We ran r²SCAN on VNiP in Pnma and found that its largest atomic moment is 1.28 μB, its magnetisation is 0.00 T, its size of the spin polarisation at Fermi level is 0.00 % and its lead of parallel spins over the best other order is -39 meV per magnetic atom. We ran r2SCAN+rVV10 on Y2Te in I4/mmm (remark: the magnetic order is undecided) and found that its largest atomic moment is 0.27 μB, its magnetisation is 0.00 T, its size of the spin polarisation at Fermi level is 0.00 % and its lead of parallel spins over the best other order is -2 meV per magnetic atom. When barium manganese tantalate in P-3m1 is calculated with r²SCAN, the largest atomic moment is 4.19 μB, the magnetisation is 0.00 T and the lead of parallel spins over the best other order is -5 meV per magnetic atom. We ran r²SCAN on HoFe2Al in P63/mmc (remark: 4f moments left out) and found that its largest atomic moment is 2.46 μB, its magnetisation is 0.00 T, its size of the spin polarisation at Fermi level is 0.00 % and its lead of parallel spins over the best other order is -25 meV per magnetic atom. We ran r2SCAN+U on CaMg14FeO16 in Pmmm and found that its largest atomic moment is 3.37 μB, its magnetisation is 0.00 T and its lead of parallel spins over the best other order is -31 meV per magnetic atom. When GaIrO4 in I41md is calculated with r²SCAN, the largest atomic moment is 0.54 μB, the magnetisation is 0.00 T, the size of the spin polarisation at Fermi level is 0.00 % and the lead of parallel spins over the best other order is -22 meV per magnetic atom. We ran r²SCAN on Y4In2O in P21/m (remark: the magnetic order is undecided) and found that its largest atomic moment is 0.04 μB, its magnetisation is 0.02 T and its size of the spin polarisation at Fermi level is 32 %. We ran r2SCAN+rVV10 on NiVTe2 in P-3m1 and found that its largest atomic moment is 2.37 μB, its magnetisation is 0.00 T and its size of the spin polarisation at Fermi level is 0.00 %. We ran PBEsol on LuCo3Be2 in P6/mmm and found that its largest atomic moment is 0.75 μB, its magnetisation is 0.33 T, its size of the spin polarisation at Fermi level is 62 % and its lead of parallel spins over the best other order is 8 meV per magnetic atom. When FeCo4Al5 in P4/mmm is calculated with r²SCAN, the largest atomic moment is 2.08 μB, the magnetisation is 0.00 T, the size of the spin polarisation at Fermi level is 0.00 % and the lead of parallel spins over the best other order is -19 meV per magnetic atom. When Ba3FeRu2O9 in P63/mmc is calculated with r²SCAN, the largest atomic moment is 3.77 μB, the magnetisation is 0.00 T, the size of the spin polarisation at Fermi level is 0.00 % and the lead of parallel spins over the best other order is -15 meV per magnetic atom. When Y6CN2 in C2/m is calculated with r²SCAN, the largest atomic moment is 0.14 μB, the magnetisation is 0.00 T and the size of the spin polarisation at Fermi level is 0.00 %. We ran r2SCAN+U on NiMnO2F2 in Cmmm (remark: the magnetic order is undecided) and found that its largest atomic moment is 2.64 μB, its magnetisation is 0.96 T and its lead of parallel spins over the best other order is 0.0 meV per magnetic atom. When CuMnVO4 in Cmcm is calculated with r2SCAN+U+rVV10, the largest atomic moment is 4.18 μB, the magnetisation is 0.00 T and the lead of parallel spins over the best other order is -7 meV per magnetic atom. We ran r²SCAN on GdBiO3 in R-3 and found that its largest atomic moment is 6.85 μB, its magnetisation is 0.00 T and its lead of parallel spins over the best other order is -3 meV per magnetic atom. We ran r2SCAN+U on BaAg2MnV2O8 in P-3 (remark: the magnetic order is undecided) and found that its largest atomic moment is 4.18 μB, its magnetisation is 0.30 T and its lead of parallel spins over the best other order is 0.0 meV per magnetic atom. When La5AuIn2 in I4/mcm is calculated with r²SCAN, the largest atomic moment is 0.21 μB, the magnetisation is 0.01 T, the size of the spin polarisation at Fermi level is 25 % and the lead of parallel spins over the best other order is 7 meV per magnetic atom. We ran r²SCAN on MgFeO4 in P2/c and found that its largest atomic moment is 2.05 μB, its magnetisation is 0.00 T and its lead of parallel spins over the best other order is -64 meV per magnetic atom. We ran r²SCAN on Ti3InO in Cmcm (remark: the magnetic order is undecided) and found that its largest atomic moment is 0.18 μB, its magnetisation is 0.00 T, its size of the spin polarisation at Fermi level is 0.00 % and its lead of parallel spins over the best other order is -1 meV per magnetic atom. When PuAl3 in Pm-3m is calculated with r²SCAN, the largest atomic moment is 4.93 μB, the magnetisation is 0.00 T, the size of the spin polarisation at Fermi level is 0.00 % and the lead of parallel spins over the best other order is -177 meV per magnetic atom. When Nd4Ni3MnO12 in P-1 is calculated with r2SCAN+U (remark: 4f moments left out), the largest atomic moment is 2.73 μB, the magnetisation is 0.36 T and the lead of parallel spins over the best other order is 16 meV per magnetic atom. When Co2MnSn in Fm-3m is calculated with r²SCAN, the largest atomic moment is 3.41 μB, the magnetisation is 1.15 T, the size of the spin polarisation at Fermi level is 29 % and the lead of parallel spins over the best other order is 100 meV per magnetic atom. Experimentally, it has an ordered moment of 4 μB (L2_1, for Mn). Experimentally, Co2MnSn (Fm-3m) has a saturation magnetisation of 0.993 T (298 K, effective magnetisation, includes small anisotropy contribution; 100 nm film, ferromagnetic resonance). We ran r2SCAN+U on Ca2Fe7O11 in C2/m and found that its largest atomic moment is 3.88 μB, its magnetisation is 0.00 T and its lead of parallel spins over the best other order is -89 meV per magnetic atom. We ran r²SCAN on In3CrO6 in Ia-3 and found that its largest atomic moment is 2.49 μB, its magnetisation is 0.00 T and its lead of parallel spins over the best other order is -3 meV per magnetic atom. When murchisite (Cr5S6) in P-31c is calculated with r²SCAN, the largest atomic moment is 3.41 μB, the magnetisation is 0.22 T, the size of the spin polarisation at Fermi level is 13 % and the lead of parallel spins over the best other order is -34 meV per magnetic atom. As measured, Cr5S6 (P-31c) has an ordered moment of 2.98 μB (for Cr, 4.2 K, Cr I site) and a saturation moment per atom of 0.05 μB (ordered NiAs type, maximum value, in ferrimagnetic state above 158 K). When Sr4Ga3Ge in Amm2 is calculated with r²SCAN, the largest atomic moment is 0.10 μB, the magnetisation is 0.00 T, the size of the spin polarisation at Fermi level is 0.00 % and the lead of parallel spins over the best other order is -21 meV per magnetic atom. When nickel sulfate in Pnma is calculated with r2SCAN+U, the largest atomic moment is 1.72 μB, the magnetisation is 0.00 T and the lead of parallel spins over the best other order is -7 meV per magnetic atom. In experiments on NiSO4 (CrVO4 type, Cmcm), the ordered moment is 2.1 μB (for Ni, neutron diffraction). We ran r²SCAN on LaIrO5 in P-1 (remark: the magnetic order is undecided) and found that its largest atomic moment is 0.59 μB, its magnetisation is 0.00 T, its size of the spin polarisation at Fermi level is 0.00 % and its lead of parallel spins over the best other order is -2 meV per magnetic atom. When La4Mn3RuSi4 in P-4m2 is calculated with r2SCAN+rVV10 (remark: the magnetic order is undecided), the largest atomic moment is 3.59 μB, the magnetisation is 0.09 T, the size of the spin polarisation at Fermi level is 0.00 % and the lead of parallel spins over the best other order is -128 meV per magnetic atom. We ran r²SCAN on Y9In3N2 in P-3m1 (remark: the magnetic order is undecided) and found that its largest atomic moment is 0.08 μB, its magnetisation is 0.06 T and its size of the spin polarisation at Fermi level is 30 %. When Pr2Co14Al3 in R-3m is calculated with r²SCAN (remark: 4f moments left out), the largest atomic moment is 1.84 μB, the magnetisation is 0.98 T, the size of the spin polarisation at Fermi level is 56 % and the lead of parallel spins over the best other order is 63 meV per magnetic atom. When CaCu2V2O8 in P-1 is calculated with r2SCAN+U (remark: the magnetic order is undecided), the largest atomic moment is 0.73 μB, the magnetisation is 0.00 T and the lead of parallel spins over the best other order is -2 meV per magnetic atom.